Within r2SCAN+rVV10, a neutral As atom on Si's site in SiC (4H polytype, (11-20) face, H-covered) (A_cell = 1.07 nm²) (remark: charges from the smooth valence density) is found to have a Bader charge of the As atom (in the top atomic layer) of 0.96 e, a Bader charge of the As atom (in the second atomic layer) of 1.31 e, a Bader charge of the As atom (in the third atomic layer) of 1.27 e, a Bader charge of the As atom (in the fourth atomic layer) of 1.29 e, a Bader charge of the As atom (in the fifth atomic layer) of 1.29 e and a Bader charge of the As atom (in the top atomic layer, without that site's H) of 0.83 e.